Relaxed structures from a DFT study of these cases:
- bulk wurtzite Al0.86B0.14N; ordered alloy with zigzag chains of the rarer cation, stress-free
- bulk NiAs-type MoN; stress-free
- a shorted capacitor of wurtzite Al0.86B0.14N (0001) between Mo-ended MoN(0001) electrodes; 8 cation planes thick, ordered alloy with zigzag chains of the rarer cation, NiAs-type MoN strained to fit the film, single domain

They can include metastable forms, forms that only their symmetry keeps from distorting, and reference structures, such as a clean host or a free molecule. Many lattices were held, and may come from another functional. Learned potentials proposed many of the starting structures, and made any amorphous part.

A periodic stack of film and electrode (48 Al, 8 B, 45 Mo and 92 N atoms), relaxed in r2SCAN+rVV10 with its third lattice vector free:
193
Lattice="8.0151 0 0 -4.021 6.9563 0 2.5463 -1.0326 34.3618" pbc="T T T"
Al 5.259 0.849 0.016
Al 2.264 1.909 0.026
Al -1.296 5.972 0.035
B 0.231 0.366 0.292
N 0.218 0.059 1.785
N 4.474 3.949 1.816
N 1.704 4.99 1.841
N 5.181 0.943 1.896
N -0.641 2.994 1.892
N -1.321 6.076 1.943
N 2.22 1.766 1.964
Al 3.967 2.246 2.438
Al 1.133 3.264 2.399
Al -1.806 4.316 2.437
Al 3.45 5.377 2.412
B 1.674 0.311 2.464
Al 6.93 1.29 2.454
Al 0.482 6.28 2.461
N 1.516 0.275 4.117
N 7.022 1.163 4.347
N 3.998 2.292 4.315
N 1.184 3.331 4.289
N -1.755 4.261 4.311
N 3.483 5.503 4.317
N 0.487 6.289 4.325
B 8.073 0.007 4.815
Al 2.229 1.889 4.827
Al -1.282 5.981 4.848
Al 5.205 0.964 4.872
Al -0.548 2.945 4.854
Al 4.521 3.999 4.872
Al 1.725 5.017 4.865
N 8.211 0.03 6.513
N 5.209 0.969 6.738
N 2.206 1.758 6.738
N -0.581 3.006 6.725
N 4.495 3.944 6.736
N 1.709 4.979 6.736
N -1.334 6.098 6.749
B 1.642 0.301 7.222
Al 6.978 1.279 7.257
Al 3.964 2.24 7.278
Al 1.169 3.265 7.278
Al -1.778 4.324 7.278
Al 3.467 5.391 7.266
Al 0.483 6.298 7.281
N 1.503 0.274 8.933
N 3.984 2.282 9.148
N 1.195 3.319 9.145
N -1.741 4.258 9.141
N 0.481 6.291 9.149
N 7.025 1.166 9.165
N 3.485 5.506 9.17
B 8.072 0.007 9.637
Al 5.202 0.964 9.695
Al 2.229 1.875 9.682
Al -0.543 2.945 9.695
Al 4.53 3.99 9.696
Al 1.72 5.02 9.695
Al -1.284 5.98 9.679
N 8.213 0.035 11.344
N 5.205 0.974 11.565
N 2.213 1.759 11.59
N -0.582 3.018 11.561
N 4.508 3.937 11.563
N 1.704 4.976 11.568
N -1.33 6.095 11.587
B 1.666 0.303 12.018
Al 6.963 1.303 12.057
Al 1.159 3.272 12.147
Al 3.46 5.363 12.061
Al 0.495 6.302 12.138
Al 3.978 2.249 12.155
Al -1.781 4.319 12.162
N 1.486 0.265 13.749
B 8.026 -0.001 14.032
N 7.05 1.14 13.991
N 4.001 2.31 14.024
N 1.181 3.331 14.008
N 6.276 4.236 14.031
N 3.492 5.538 14.005
N 0.493 6.303 13.997
Al 2.229 1.9 14.538
Al -1.268 5.965 14.541
Al 5.198 0.963 14.634
Al 1.704 5.023 14.632
Al -0.534 2.925 14.667
Al 4.54 4.017 14.68
N 2.238 1.779 16.396
N -1.261 6.108 16.399
N 5.189 0.971 16.468
N -0.621 2.96 16.522
N 1.671 4.904 16.486
N 4.495 4.051 16.55
B 2.497 0.464 17.015
Al 1.125 3.182 17.215
Al 6.246 4.397 17.248
Al 0.58 6.268 17.225
Al 4.045 2.304 17.262
Al 3.266 5.218 17.422
Al 6.704 1.446 17.477
N 3.134 0.613 18.331
Mo 7.13 -0.194 19.695
Mo 1.737 4.428 19.796
Mo 4.466 4.44 19.818
Mo 4.406 -0.171 19.887
Mo 1.82 -0.141 19.856
Mo 3.123 2.106 19.856
Mo 0.42 2.159 19.888
Mo 5.776 2.157 19.906
Mo -0.918 4.444 19.883
N 1.775 5.996 21.243
N 4.412 5.997 21.227
N 7.104 1.33 21.284
N 1.756 1.357 21.297
N 4.425 1.365 21.323
N 0.44 3.683 21.307
N 3.088 3.694 21.258
N 5.762 3.698 21.319
N -0.928 5.993 21.304
Mo 1.757 -0.18 22.821
Mo 4.452 -0.171 22.829
Mo 7.115 -0.179 22.787
Mo 0.435 2.141 22.831
Mo 5.776 2.148 22.835
Mo 3.095 2.161 22.826
Mo -0.905 4.473 22.833
Mo 1.775 4.48 22.807
Mo 4.428 4.473 22.814
N 3.107 0.599 24.286
N 5.783 0.597 24.291
N 8.45 0.599 24.293
N 1.767 2.925 24.295
N 4.442 2.924 24.292
N 7.115 2.918 24.298
N 0.435 5.239 24.298
N 3.101 5.241 24.293
N 5.769 5.239 24.295
Mo 1.769 -0.173 25.797
Mo 4.441 -0.18 25.801
Mo 7.112 -0.174 25.791
Mo 0.431 2.142 25.797
Mo 3.103 2.144 25.803
Mo 5.772 2.139 25.801
Mo -0.913 4.462 25.796
Mo 1.762 4.46 25.789
Mo 4.434 4.465 25.792
N 1.766 1.372 27.304
N 4.434 1.363 27.304
N 7.106 1.368 27.299
N 0.42 3.685 27.298
N 3.1 3.683 27.301
N 5.76 3.689 27.293
N -0.922 6.009 27.304
N 1.748 6.005 27.301
N 4.42 6.013 27.302
Mo 1.761 -0.174 28.781
Mo 4.443 -0.187 28.777
Mo 7.102 -0.181 28.776
Mo 0.423 2.132 28.762
Mo 3.111 2.133 28.779
Mo 5.774 2.142 28.781
Mo -0.908 4.457 28.757
Mo 1.764 4.45 28.764
Mo 4.43 4.467 28.764
N 3.095 0.596 30.322
N 5.746 0.603 30.324
N 8.416 0.613 30.337
N 1.81 2.907 30.317
N 4.482 2.936 30.313
N 7.105 2.921 30.304
N 0.437 5.196 30.297
N 3.084 5.25 30.304
N 5.776 5.279 30.322
Mo 4.362 -0.281 31.729
Mo 8.505 2.218 31.692
Mo 4.452 4.516 31.718
Mo 7.038 4.465 31.696
Mo 7.025 -0.182 31.766
Mo 9.726 -0.082 31.784
Mo 3.228 2.122 31.751
Mo 5.839 2.126 31.772
Mo 1.818 4.409 31.756
N 5.789 3.856 33.361
N 0.765 3.243 33.745
N 3.021 5.194 33.664
N 6.588 1.119 33.78
N 4.041 -0.729 33.923
N 3.602 2.175 33.943
N 9.627 -0.042 34.044
Al 1.891 1.835 34.329
Al 7.047 2.864 34.28
Al 4.184 3.84 34.319
